First-principles data

Calculations on Al(acac)I2 adsorbed on Al/Cu-terminated η2-CuAl(001) (axes b < c < a) (acac: acetylacetonate) with rev-vdW-DF2 (remark: some starts fell apart, so it may be short-lived) yield a longest Al-I bond length within the adsorbate of 2.60 Å.